Computed values

crystal  symmetry  case  theory  result
Rh<sub>2</sub>Pd<sub>3</sub>  I4/mmm  at the lattice parameters of Rh<sub>2</sub>Ni<sub>3</sub>  DFT (PBEsol)  lowest optical phonon at the zone centre (negative if imaginary) 147.9 cm⁻¹
Ba<sub>2</sub>MgH<sub>6</sub>  P-3m1  -  revTPSS  formation energy -0.6 eV per atom